DFT results

3C-SiC in F-43m, interstitial Ni, charge +1, 1 unpaired electron by HSE => Ni–Si distance (5th to 6th nearest Si among the neighbors of Ni and of its initial site) 2.36 Å, radial force constant for the 5th to 6th shortest Ni–Si contacts (counting Si atoms neighbouring Ni or its unrelaxed site) 4.2 eV/Å²